DFT results

MoNiAl2 (space group Fm-3m) by EAM (force field) (remark: without LO-TO splitting) => highest zone-center phonon frequency 233 cm⁻¹
PbSi7C8 (space group P-4m2) by PET-OMAD-S+D3(BJ) (machine-learned potential) => shear modulus (Hill average) 156.3 GPa, Young's modulus (Hill average) 372.5 GPa, elastic constant C11 445.1 GPa, elastic constant C12 29.98 GPa, elastic constant C13 130.2 GPa, elastic constant C33 341.1 GPa
intermetallic NiCu₄ (space group I4/m, tetragonal) by LDA => volume 10.8 Å³ per atom
Si₆GeC₅ (space group P31m, trigonal), under +3% shear between [11̄00] and [0001] by HSE06 => computed band gap 2.20 eV